Calculated properties

Formula  Space group  Method  Result
monoclinic NiPd2Sn4  Cm  r2SCAN+rVV10  mean density of states in a window of roughly ±0.2 eV centred on EF 0.358 states/eV per atom
stannite CdCu2SnTe4  -  N12  computed energy band gap 0.00 eV
NaSrSnNbO6  F-43m  GGA-PBEsol  E_form -2.46 eV atom⁻¹
Pt4Ni3PdAu4In4  I4mm  r²SCAN  mean density of states in a window of roughly ±0.4 eV centred on EF 0.383 states/eV per atom